At the MS1 level, Ni5Al6 (space group Immm) (remark: doubtful: the average over energy may be far from the value at the Fermi level itself, and can even change the other way) shows a DOS within ~0.4 eV of EF of 0.394 states/eV per atom.
According to r²SCAN+rVV10, HfZrCu2Ga2 (space group P-6m2) (P-6m2 order with 75% unlike pairs) has a DOS within ~0.4 eV of EF of 0.468 states/eV per atom.
According to optPBE-vdW, TiNbCo4 (space group P4_122) has a DOS within ~0.4 eV of EF of 1.573 states/eV per atom, a near-EF spin polarization of -11.07 % and a largest atomic spin magnetic moment of 0.450 Bohr magnetons.
At the DFT (r2SCAN) level, Ta3V2Al6 (space group Cmmm) shows a DOS within ~0.4 eV of EF of 0.584 states/eV per atom.